Calculated properties

Within r²SCAN, the Al₂O₃/crystalline TlZr interface (remark: a learned potential made the glass) is found to have a work function of the separated electrode of 3.575 eV and an unrelaxed work of adhesion of 2.538 J m-2.

Within r2SCAN+rVV10 with HSE06 band edges, trigonal CaMg₂As₂(10-11) covered by wurtz-stannite AgCd₂GaS₄(010) is found to have a valence band offset (film relative to the substrate) of -0.96 eV and a conduction band offset (film relative to the substrate) of -0.57 eV.

Within r2SCAN+rVV10 with HSE06 band edges, Pm-3m LuPd(111) on P21/c CaTiSiO5(100) (remark: this method failed a lab check: a barrier's change between two metals on one substrate) is found to have an n-type Schottky barrier height of 0.34 eV and a p-type Schottky barrier height of 4.40 eV.

a NbIr₃/ZnO(0001) Schottky contact was studied in r²SCAN, where its interface energy equals 0.21 J m-2.

Within HSE06 with r2SCAN's spin-orbit shift, the ZrSe₂/PtS₂ vdW heterojunction is found to have a calculated E_g(bottom layer) of 2.621 eV and a calculated E_g(top layer) of 1.075 eV.

pyrochlore Gd₂Sn₂O₇(110) covered by rhombohedral SrZrN₂(10-14) was studied in r2SCAN+rVV10 with HSE06 band edges (remark: 4f levels left out), where its valence band offset (film relative to the substrate) equals 2.28 eV and its conduction band offset (film relative to the substrate) equals -1.13 eV.

Within HSE06, TiN(111) contact to 4H-SiC(0001) with interstitial Cl at the interface (3.05 x 10^14 cm^-2) (remark: the contact is strongly strained; a lone dopant may differ; an idealized interface; the same calculation in r2SCAN failed its lab check on Si and Ge) is found to have an energy change on moving the dopant from bulk 4H-SiC to the interface of -1.85 eV, a segregation energy E_seg from the TiN interior of -0.65 eV and an energy of transferring the impurity from bulk 4H-SiC into bulk TiN of -1.20 eV.

Within r2SCAN+rVV10, orthorhombic TiGe₂(111) on top of cubic Mg₂Sn(110) (remark: this method failed a lab check: work of separation) is found to have an ideal work of separation (W_sep) of 1.25 J m-2.

CsCl-type TbZn(100) on a monoclinic Ag₂ZnSiO₄(010) substrate was studied in r2SCAN+rVV10 with HSE06 band edges (remark: this method failed a lab check: a barrier's change between two metals on one substrate; 4f levels left out), where its n-type Schottky barrier height equals 0.08 eV and its p-type Schottky barrier height equals 2.10 eV.

Pd2Si on ZnO(10-10) was studied in r2SCAN with HSE06 band edges (remark: this method failed its lab check), where its n-type Schottky barrier height equals -0.23 eV and its p-type Schottky barrier height equals 2.73 eV.

tetragonal Pb₂ZrTiO₆(110) [perovskite (100)] on top of tetragonal Cu₂ZnSnSe₄(100) was studied in r2SCAN+rVV10, where its ideal work of separation (W_sep) equals 0.34 J m-2, its minimum interfacial distance equals 2.93 Å and its dipole potential step across the interface equals 0.60 eV.

Within r2SCAN+rVV10, hexagonal TaB₂(10-11) on top of hexagonal WB₂(0001) is found to have an ideal work of separation (W_sep) of 4.62 J m-2, a minimum interfacial distance of 2.19 Å and a ΔΦ (film relative to the substrate) of -0.41 eV.

Ta3Mo on amorphous ZrO2 was studied in r²SCAN (remark: a learned potential made the glass), where its work function of the separated electrode equals 4.034 eV and its unrelaxed work of adhesion equals 3.667 J m-2.

Within r2SCAN+rVV10 with HSE06 band edges, marcasite-type CuSe₂(010) on an orthorhombic InI(010) substrate (remark: this method failed a lab check: a barrier's change between two metals on one substrate) is found to have an n-type Schottky barrier height of 1.26 eV and a p-type Schottky barrier height of 0.16 eV.

Nb₂O₅(110) (B-type pentoxide structure) with an Au(111) overlayer was studied in r2SCAN+rVV10, where its vertical distance across the interface equals 2.34 Å.

monoclinic InTaO₄(110) covered by post-perovskite CaPtO₃(110) was studied in r2SCAN+rVV10 with HSE06 band edges, where its valence band offset (film relative to the substrate) equals 1.36 eV and its conduction band offset (film relative to the substrate) equals -0.89 eV.

a TiAl/6H-SiC(000-1) Schottky contact was studied in r²SCAN, where its interface energy equals 0.69 J m-2.

Within r2SCAN+rVV10 with HSE06 band edges, fcc Pt(110) on a cubic GaP(110) substrate (remark: this method failed a lab check: a barrier's change between two metals on one substrate) is found to have an n-type Schottky barrier height of 1.16 eV and a p-type Schottky barrier height of 1.05 eV. Experiment gives Pt on GaP a Schottky barrier for electrons of 1.45 eV (300 K, n-type; average where reported values spread) and a Schottky barrier for holes of 0.84 eV ((110) face, laterally homogeneous, image-force corrected, I/V).

Within r2SCAN+rVV10 with HSE06 band edges, ZrSe₂ monolayer supported on Ti₃C₂Cl₂ (remark: this method failed a lab check: a barrier's change between two contacts, against spectra) is found to have an n-type Schottky barrier height of 0.222 eV and a p-type Schottky barrier height of 0.82 eV.

Within r2SCAN with HSE06 band edges, a RhSi/Si(001) Schottky contact, with segregated Sr (remark: this method failed its lab check) is found to have an n-type Schottky barrier height of 0.48 eV and a p-type Schottky barrier height of 0.64 eV.

Within r2SCAN with HSE06 band edges, YRh on F-terminated diamond(001) (remark: this method failed its lab check) is found to have an n-type Schottky barrier height of 0.44 eV and a p-type Schottky barrier height of 4.86 eV.

hexagonal PdTe(10-11) on top of hexagonal CdSe(10-10) was studied in r2SCAN+rVV10, where its minimum interfacial distance equals 2.57 Å and its dipole potential step across the interface equals -0.16 eV.

Within HSE06 with spin–orbit coupling, the junction between InGaAs (In content 43.75%) and MgSSe (Se content 37.5%), strained to InP (110) (remark: this method failed a lab check: barrier for electrons) is found to have a conduction band offset (second layer relative to the first layer) of 1.026 eV.

a HfN/Ge(111) Schottky contact was studied in r²SCAN, where its interface energy equals 1.69 J m-2.

the HfO₂/Tl₃Ta interface was studied in r²SCAN (remark: a learned potential made the glass; this method failed a lab check: effective work function on HfO₂), where its effective metal work function equals 3.859 eV.

a WSi₂/N-terminated diamond(001) Schottky contact was studied in r2SCAN with HSE06 band edges (remark: this method failed its lab check), where its n-type Schottky barrier height equals 3.14 eV and its p-type Schottky barrier height equals 2.16 eV.

orthorhombic NiSi(111) on a monoclinic Li₃TaO₄(001) substrate was studied in r2SCAN+rVV10 with HSE06 band edges (remark: this method failed a lab check: a barrier's change between two metals on one substrate), where its n-type Schottky barrier height equals 2.13 eV and its p-type Schottky barrier height equals 4.03 eV.

Within r²SCAN, the HfO₂/crystalline Ta₃NbN₄ interface (remark: a learned potential made the glass; this method failed its lab check) is found to have an effective metal work function of 4.828 eV.

a Be₂Fe/O-terminated diamond(111) Schottky contact was studied in r2SCAN with HSE06 band edges (remark: this method failed its lab check), where its n-type Schottky barrier height equals 1.13 eV and its p-type Schottky barrier height equals 4.17 eV.

Al₂SiO₅(101) (andalusite structure) with a Pd(111) overlayer was studied in r2SCAN+rVV10, where its vertical distance across the interface equals 1.81 Å.

Within r2SCAN+rVV10, I41/amd YSi2(103) on C2/m AlNbO4(001) is found to have a minimum interfacial distance of 1.92 Å and a dipole potential step across the interface of 0.65 eV.

tetragonal Hf₂Si(211) on top of α-Th(111) was studied in r2SCAN+rVV10, where its ideal work of separation (W_sep) equals 2.71 J m-2, its minimum interfacial distance equals 2.78 Å and its ΔΦ (film relative to the substrate) equals 0.61 eV.